First-principles data

We ran hybrid DFT (HSE06) on HfPt2Se6 [C2/m] and found that its calculated VBM–CBM gap is 1.08 eV.
When AlSCl [R3m] (+0.8% [11-20] uniaxial strain) is calculated with DD-r²SCANH, the calculated VBM–CBM gap is 6.04 eV.
We ran DD-RSH-CAM on C5H12Te4 [I-4] and found that its calculated VBM–CBM gap is 4.28 eV.
We ran hybrid DFT (HSE06) on UCoP2 [P4/nmm] (+2% [001] uniaxial strain) and found that its calculated VBM–CBM gap is 0.00 eV.
When an isolated sheet of MgCl2 (-0.5% in-plane biaxial strain) is calculated with HSE12s, the calculated VBM–CBM gap is 7.70 eV.
When CoAuAgIn [I-4m2] (at 1.5 GPa) is calculated with r²SCAN+rVV10 (remark: doubtful), the calculated VBM–CBM gap is 0.00 eV.
We ran EV93 on Cu4ZnCdGe2S2Se6 [Cm] (at 3 GPa) and found that its calculated VBM–CBM gap is 0.48 eV.
When WO3 [Pm-3m] (+3% shear strain between [110] and [001]) is calculated with r²SCAN0, the calculated VBM–CBM gap is 2.63 eV. In the lab, unstrained WO3 (phase not stated) shows a band gap of 2.7 eV (indirect, approximate).
When Ti4RuAlC2 [P-6m2] (on the lattice of Zr4RuAlC2) is calculated with DFT (LDA), the calculated VBM–CBM gap is 0.00 eV.
When Ge2Te5 [C2/m] is calculated with M11 (remark: doubtful), the calculated VBM–CBM gap is 3.77 eV.
We ran GW (G0W0@HSE06) on SiGe5O12 [Cm] (at 3 GPa) and found that its calculated VBM–CBM gap is 7.18 eV.
We ran DFT (r2SCAN) on CdHgZn3Se5 [R3m] and found that its calculated VBM–CBM gap is 0.62 eV.
When Ca2HfGeO6 [I4/m] is calculated with hybrid DFT (HSE06), the calculated VBM–CBM gap is 6.19 eV.
When CaInAlSe4 [I-4] (+2% biaxial strain parallel to (100)) is calculated with B3PW91, the calculated VBM–CBM gap is 3.50 eV.
We ran CAM-B3LYP on GaInAl2N4 [C2/m] and found that its calculated VBM–CBM gap is 6.43 eV.
We ran LDA (VWN) on Mg4NiRhPt2Sb4 [I222] and found that its calculated VBM–CBM gap is 0.00 eV.